Calculated properties

Calculations on the band of the Si-O stretch of OH bonded to Si (mixed with the bend of OH bonded to Si; motion of the slab's own bonds; the higher in wavenumber of 2 such; one mode per cell) at the reacting site after the step O-H* + O-MoCl4* → (O)2MoCl3* + HCl (earlier: MoCl5 binds at O-H and loses Cl as HCl) on amorphous SiO2 with 4.1 OH per nm² (1.5 nm² cell) with r2SCAN+rVV10 (remark: not checked against measurements; one small patch, and a learned potential made the glass; the product may have lower forms) yield an infrared intensity (per cell, field normal to the surface) of 2.4 km/mol.